Computed values

crystal & space group & case & method & remark & result & experiment \\
\hline
Ru₃Sr₂O₈ & C2/m & (100) face & r2SCAN & - & ionization potential 1.72 eV & - \\
Pd₅FeAs & P4/mmm & - & r2SCAN & - & net magnetic moment 0.00 μB per atom & - \\
ZrKS₂ & R-3m & - & r2SCAN+rVV10 & - & formation energy -1.78 eV per atom & - \\
LaCo2H6 & Cmmm & - & the RPA on the volume (on r2SCAN's orbitals) & - & volume by the RPA 8.25 Å³ per atom & - \\
α-iron(III) oxide & R-3c & (10-17) face & r2SCAN & - & surface energy 1.42 J/m² & Fe2O3 (R-3c): mean surface energy = 1.35 J/m² (300 K) \\
calcium pyrotantalate & Fd-3m & - & G0W0 from HSE06 & - & least direct gap by G0W0 from HSE06 4.94 eV; excess of the least direct gap over the band gap by G0W0 from HSE06 0.00 eV & - \\
Ni₃Sr₄C₅ & C2/m & (001) face, non-spin-polarized & r2SCAN & - & surface energy 0.81 J/m² & - \\
Al₃Pd₄Ge & R3 & - & r2SCAN, quasi-harmonic to first order & - & mean linear thermal expansion at 300 K by r2SCAN 12.1 10⁻⁶/K; mean linear thermal expansion from 300 to 1000 K by r2SCAN 12.7 10⁻⁶/K; mean Grüneisen parameter at 300 K by r2SCAN 2.16; thermal pressure coefficient at 300 K by r2SCAN 5.70 MPa/K & - \\
AgLi₄F₅ & C2/m & - & r2SCAN & - & shear modulus 27 GPa; Young's modulus 71 GPa & - \\
ordered Ge₀.₁₂₅Si₀.₈₇₅ & P1 & (113) face & r2SCAN & may be polar & surface energy 1.60 J/m² & - \\
SnBa₃N & P6₃/mmc & (10-10) face & r2SCAN+rVV10 & - & work function 2.77 eV & - \\
marcasite-type FeP2 & Pnnm & - & HSE06 & - & calculated least direct gap 2.05 eV & - \\
Ba2NiUO6 & Fm-3m & - & r2SCAN+U & the magnetic order is undecided & largest atomic moment 1.69 μB; magnetisation 0.16 T; lead of parallel spins over the best other order 0.0 meV per magnetic atom & - \\
BaYSb & I4/mmm & no spin & r2SCAN & - & volume 36.4 Å³ per atom & - \\
Fe5Ge & P4/mmm & - & r2SCAN & - & density 8.02 g/cm³; energy above competing phases 76 meV/atom; cohesive energy 4.52 eV/atom; states at Fermi level 0.49 per eV per atom & - \\
RbSrBO3 & P63/mmc & - & r2SCAN & - & shear modulus 20 GPa; Young's modulus 55 GPa & - \\